Simulation summary

compound & space group & case & functional & remark & result \\
\hline
substitutional N on the O site in amorphous In-Zn-O (In:Zn = 1:1) & - & at an O site originally bonded to Zn at 1.92 Å, Zn at 1.96 Å, Zn at 2.04 Å, In at 2.21 Å & hybrid DFT (HSE06) & a learned potential made the glass; not checked against measurements, and a related check on crystals missed; one site in one model & reaction energy of filling the O vacancy (negative if favourable) (from ½N2, charge 0 when empty and -1 when filled, Fermi level at the conduction band minimum) 1.16 eV; reaction energy of filling the O vacancy (negative if favourable) (from ½N2, charge +2 when empty and -1 when filled, Fermi level at the conduction band minimum) 2.00 eV \\
carbon adatom layer on the silicon-terminated NiSi2(111) surface & - & 1.15 nm² cell & r2SCAN+rVV10//rev-vdW-DF2 & not checked against measurements; the surface itself rearranges; may be far too high, as forms that rebuild the surface were set aside & mean formation energy per adsorbate (7.8 per nm², against CH4(g) and H2(g)) 2.66 eV \\
BMe3 adsorbed on α-quartz SiO2(0001) with 9.7 geminal silanols per nm² & - & coverage 0.70 per nm², intact & ωB97M-V//r2SCAN+rVV10 & the same calculation in r2SCAN+rVV10 missed its lab check & adsorption energy (negative if bound) -0.40 eV \\
the gas-phase dissociative electron attachment e⁻ + SiF(OSiH3) → SiF⁻ + SiH3O & - & - & B2GP-PLYP-D3(BJ)//ωB97X-D3(BJ) & not checked against measurements & thermochemical threshold energy at 0 K 4.95 eV \\
cubic elemental silicon & Fd-3m & under a constant hydrostatic pressure of 8 GPa, in shear on (111) along [11-2], other stresses relaxed, stress and strain counted from the hydrostatic state & DFT (r2SCAN) & - & volume change (at 21% shear strain) -1.7 %; volume change (at 24.5% shear strain) -2.4 %; volume change (at 28% shear strain) -3.2 %; volume change (at 31.5% shear strain) -4.1 %; volume change (at 35% shear strain) -5.1 % \\
oxygen vacancy in amorphous InGaZnO4 (cooling rate 270 K/ps) & - & 168-atom sample no. 2, Fermi level at the conduction band minimum, against ½O2 & HSE06 (relaxed in HSE06) & a learned potential made the glass; not checked against measurements; corrected for the glass's own relaxation & lowest formation energy plus long-range migration barrier (charge +2) 3.64 eV \\
gas-phase dissociative electron attachment e⁻ + BH(NMe2)2 → BH(NMe2)⁻ + NMe2 & - & - & CCSD(T)//ωB97X-D3(BJ) & not checked against measurements & thermochemical threshold energy at 0 K 4.86 eV \\
CH3C(CH)OH(ads) → CH3C(C)OH(ads) + H(ads) on the Ru(0001) surface & - & - & r2SCAN+rVV10//rev-vdW-DF2 & the same calculation in rev-vdW-DF2 missed its lab check & activation barrier from the adsorbed reactant 0.28 eV \\
CH2 adsorbate on the Co/Si-terminated CoSi(100) slab with a pre-existing Si adlayer of 15.4 atoms nm⁻² & - & 1.17 nm² cell & optB88-vdW//rev-vdW-DF2 & the same calculation in rev-vdW-DF2 missed its lab check on clean surfaces & formation energy (against CH4(g) and H2(g)) 0.10 eV; change in adsorption energy from the clean surface (positive if weaker) -0.73 eV \\
the reaction H2O* + O* → 2 OH* on Si-terminated IrSi(011) (axes b < a < c) & - & - & optB88-vdW//rev-vdW-DF2 & the same calculation in rev-vdW-DF2 missed its lab check; the top lies below the separated reactants or products & activation barrier from the separately adsorbed reactants -0.05 eV \\
amorphous 4:1:1 indium-gallium-zinc oxide & - & O atom (bonded to 4 In; 3.15 Å from the defect) at an O vacancy holding one H (charge -1; as H on metal; the missing O was bonded to 4 In; nearest metals In at 1.8 Å, In at 2.0 Å, In at 2.6 Å, In at 2.8 Å and In at 3.4 Å) & LAK on r2SCAN geometries & such values missed their lab check; a learned potential made the glass; it may ionize in a larger cell; metals trap two of the electrons, and in HSE06 such forms are almost never as stable as charge +1 & quadrupole coupling C_Q of ¹⁷O 2.25 MHz \\
bare Cu(111) slab & - & reaction MoO2Cl2 → MoO2Cl* + Cl* at a full inhibitor layer of acetic acid (bound by AcOH → C2H3O2* + ½ H2; 6.7 per nm²), less one molecule per cell,, 1.48 nm² cell, gas at 10 Pa & transition-state theory on rev-vdW-DF2//r2SCAN+rVV10 & not checked against measurements; from a constrained structure, not a true saddle; the inhibitors move aside, over an unknown barrier; the product can fall back, so it assumes a further step that takes 1 s; the top may be a constrained point on the way into the layer; with estimated vibrations & log10 of the net rate per site in s⁻¹, ignoring competing reactions (250 °C) -6.1; log10 of the net rate per site in s⁻¹, ignoring competing reactions (400 °C) -7.6; log10 of the net rate per site in s⁻¹, ignoring competing reactions (550 °C) -8.5 \\
cubic elemental rhodium & Fm-3m & unsupported (111) film with a thickness of 1.1 nm, made, 5 atomic layers, with 8 H atoms/nm² adsorbed in an ordered layer on the top face & PBEsol on rescaled r2SCAN geometries & functionals differ widely on its moments & density of states at the Fermi level (per atom of the conductor) 1.45 states/(eV atom) \\
cleavage of the B–O bond of [B(OH)F2-OSiH3]⁻ (a cluster model for borosilicate glass) by OH⁻ in water & - & 3 further explicit waters, etchant at 1 mol/L, dissociative path & DLPNO-CCSD(T)/CBS//B3LYP-D4 plus ωB97M-V/SMD solvation & this method missed its lab check; continuum solvation is poor at so high a charge & Gibbs energy of the reactant complex relative to the separated reactants (25 °C) 33.1 kJ/mol; Gibbs energy of the first transition state relative to the separated reactants (B-O breaks, 25 °C) 92.2 kJ/mol; Gibbs energy of the intermediate relative to the separated reactants (with the bond broken and nothing in its place, 25 °C) 68.3 kJ/mol; Gibbs energy of the second transition state relative to the separated reactants (B-O forms and H transfer, 25 °C) 95.0 kJ/mol; Gibbs energy of the product complex relative to the separated reactants (25 °C) 11.2 kJ/mol \\
gaseous Zr(OH)2 & - & - & ωB97M-V//PBE0-D3(BJ) & spin-contaminated; a ground state's spin is unsure & energy of the triplet relative to the singlet 5.2 kJ/mol \\
the reaction CH2NH2* → CHNH2* + H* on Ni-terminated δ-Ni2Si(100) (axes b < a < c) & - & - & harmonic transition-state theory on optB88-vdW//rev-vdW-DF2 & the same calculation in rev-vdW-DF2 missed its lab check on barriers & log10 of the forward rate constant in s⁻¹ (200 °C) 5.0; log10 of the forward rate constant in s⁻¹ (300 °C) 6.5; log10 of the forward rate constant in s⁻¹ (400 °C) 7.5; log10 of the backward rate constant in s⁻¹ (300 °C, per site at unit coverages) 9.2 \\